When Ta migration by the vacancy mechanism in TiSi (space group Pnma) (on Ti's site, paired with a vacancy of Ti, axes b < c < a) is calculated with DFT (r2SCAN), the Bader charge on Ta in the most stable configuration is 0.89 e, the m_Ta, lowest-energy state is 0 Bohr magnetons, the ΔV_rel (ground state) is -1.9 Å3, the shortest Ta–Si interatomic distance in the most stable configuration is 2.57 Å and the shortest Ta–Ti interatomic distance in the most stable configuration is 3.20 Å.

We ran r2SCAN on r2SCAN+rVV10 geometries on a surface Ta atom (bonded to 10 Ta, and to 2 O of the adsorbate; 0.1 Å above the adsorbate-free surface's top heavy atom) beside intact adsorbed HCOOH on adsorbate-free Ta(110) (θ = 0.81 nm⁻²) and found that its Q_Bader of Ta (ground state) is 0.28 e and its Bader charge of Ta with the core hole (hole charge included) is -0.39 e.

We ran DFT (r2SCAN) on N on O's site next to Ta on Hf's site in HfZrO4 (space group Pc) (polar orthorhombic phase, Hf and Zr in alternate (001) planes, charge -2, on the O site with 2 Hf at 2.13 to 2.25 Å and 2 Zr at 2.13 to 2.26 Å, atom: Ta with 1 N at 1.98 Å and 5 O at 2.06 to 2.23 Å, part of the defect) and found that its QTAIM atomic charge of Ta in the ground state is 2.24 e.

We ran r2SCAN on r2SCAN+rVV10 geometries on a Ta atom (bonded to 5 Cl, and to 2 N of the surface) of intact adsorbed TaCl5 on clean AlN(10-10) surface (θ = 1.08 nm⁻²) (remark: partly dissociated, with a bond stretched by over 18%; at best metastable, as a reacted form is lower; less sure, as electrons probably drifted into a level that the hole pulls down) and found that its Bader charge of Ta with the core hole (hole charge included) is 2.13 e and its adsorbate's uptake of Bader electrons in response to core ionisation (overstates the charge transfer) is 0.73.

We ran DFT (r2SCAN) on a single interstitial Ta atom in a-W39Si23N38 (starting positions at the largest voids, after relaxation, mean over sites) (remark: a learned potential made the glass) and found that its Bader charge of Ta at the transition state of the easiest hop is 1.87 e, its atomic volume of Ta from Bader analysis, saddle point of the easiest hop is 13.0 Å3, its local moment on the Ta atom at the top of the lowest migration barrier is 0 Bohr magnetons and its shortest interatomic distance to Ta at the saddle point of the minimum-barrier jump is 2.05 Å.

We ran DFT (r2SCAN) on the Ta_V defect in divanadium nitride (space group P-31m) and found that its QTAIM atomic charge q(Ta) is 0.87 e, its Ta magnetic moment is 0 Bohr magnetons, its defect relaxation volume is 5.0 Å3 and its minimum Ta-N distance is 2.06 Å.

We ran r2SCAN on r2SCAN+rVV10 geometries on a Ta atom (bonded to 4 N) of intact adsorbed Ta(NtBu)(NEt2)3 on clean NiSi(010) slab (Miller indices referred to the Pnma cell with b shortest) (θ = 0.44 nm⁻²) (remark: the thin slab distorts; the surface is metastable, as it has a lower form) and found that its Q_Bader of Ta (ground state) is 2.29 e, its Bader charge of Ta with the core hole (hole charge included) is 1.95 e and its adsorbate's uptake of Bader electrons in response to core ionisation (overstates the charge transfer) is 0.77.

When a surface Ta atom (bonded to 5 N, and to Si of the adsorbate; 0.5 Å below the adsorbate-free surface's top heavy atom) beside intact adsorbed SiF4 on clean, distorted cubic TaN(100) surface (θ = 0.65 nm⁻²) is calculated with r2SCAN on r2SCAN+rVV10 geometries (remark: the thin slab distorts; the surface is metastable, as it has a lower form; partly dissociated, with a bond stretched by over 18%), the Q_Bader of Ta (ground state) is 1.76 e and the Bader charge of Ta with the core hole (hole charge included) is 1.23 e.

When vacancy-mediated Ta diffusion in gold dialuminide (space group Fm-3m) (substitutional on the Al site, paired with V_Al) is calculated with DFT (r2SCAN), the q_Bader(Ta) at the transition state is 1.11 e, the m_Ta at the TS is 0 Bohr magnetons, the relaxation volume ΔV_rel at the transition state is 0.9 Å3, the shortest Ta-Au interatomic distance at the saddle point is 2.59 Å and the shortest Ta-Al interatomic distance at the saddle point is 2.83 Å.

When a single interstitial Ta atom in a-Ir45Ta55 (starting positions at the largest voids, after relaxation, mean over sites) is calculated with DFT (r2SCAN) (remark: a learned potential made the glass), the q_Bader(Ta) at the energy minimum is 0.76 e, the volume enclosed by the zero-flux surfaces around Ta at its equilibrium site is 15.0 Å3, the local magnetic moment of Ta in the relaxed position is 0 Bohr magnetons and the shortest interatomic distance from Ta after relaxation is 2.52 Å.